Ag2AlBS4 (space group I-4), interstitial O by r²SCAN, against HSE06's band edges => acceptor energy level EA measured from the top of the valence band 1.67 eV, deepest defect level measured from the nearest band edge 1.56 eV
ordered Mg₀.₅Zn₀.₅SnAs₂ (space group I4̄, #82), Mn(Sn) center by r²SCAN+rVV10, against HSE06's band edges => acceptor energy level EA measured from the top of the valence band 0.39 eV, deepest defect level measured from the nearest band edge 0.39 eV, peak emission energy Eem of the defect 0.46 eV, classical energy barrier to non-radiative capture at the defect 0.44 eV
ordered Ga₀.₇₅Al₀.₂₅P (space group I4̄2m, #121), Mn(Ga) center by r²SCAN, against HSE06's band edges => acceptor energy level EA measured from the top of the valence band 0.72 eV, deepest defect level measured from the nearest band edge 0.72 eV
BeZnS₂ (space group R3m, #160), O(S) center by r²SCAN, against HSE06's band edges => acceptor energy level EA measured from the top of the valence band 3.64 eV, deepest defect level measured from the nearest band edge 0.26 eV
weberite-type TaLa₃O₇, Sc(Ta) center by r²SCAN, against HSE06's band edges => acceptor energy level EA measured from the top of the valence band 1.26 eV, deepest defect level measured from the nearest band edge 1.26 eV
ordered Cd₀.₈₇₅Zn₀.₁₂₅Te (space group F4̄3m, #216), Cu(Cd) center by r²SCAN+rVV10, against HSE06's band edges => acceptor energy level EA measured from the top of the valence band 0.57 eV, deepest defect level measured from the nearest band edge 0.57 eV
BiSb₃Te₆ (space group R3̄m, #166), Fᵢ center by a hydrogen-like model (on r²SCAN+rVV10's band mass) (remark: a hydrogen-like estimate) => acceptor energy level EA measured from the top of the valence band 0.00 eV, deepest defect level measured from the nearest band edge 0.00 eV
Be₄CdTe₅ (space group I4̄m2, #119), Si(Te) center by r²SCAN+rVV10, against HSE06's band edges => acceptor energy level EA measured from the top of the valence band 1.00 eV, deepest defect level measured from the nearest band edge 1.00 eV